First-principles data

GeTe2 (germanium ditelluride) (I-42d), (001) facet, top layer Ge, then 2 Te and, on the other side, top layer 2 Te, then Ge by r²SCAN+rVV10 => mean surface energy γ 0.43 J/m2, azimuthally averaged mean surface stress (tensile > 0) 0.5 N/m
Sc6Zn5Sn (Cmmm), (010) surface, ending in Zn over Sc2Zn and, on the other side, ending in Sc2ZnSn over Zn by DFT (r2SCAN) => mean surface energy γ 1.26 J/m2, azimuthally averaged mean surface stress (tensile > 0) 1.1 N/m
Ti6Sn2O (0001) surface (P-3m1), top layer O, then Sn and, on the other side, top layer Sn, then 3 Ti by DFT (r2SCAN) => mean surface energy γ 1.45 J/m2, azimuthally averaged mean surface stress (tensile > 0) 0.8 N/m
ThPt2Ge2 (P4/nmm), (001) surface, ending in Th over Pt and, on the other side, ending in Ge over 2 Pt by DFT (r2SCAN) => mean surface energy γ 1.73 J/m2, azimuthally averaged mean surface stress (tensile > 0) 1.0 N/m